Computed values

1. CdTlFBr₂ [P2₁/m]: rVV10 formation energy -1.44 eV per atom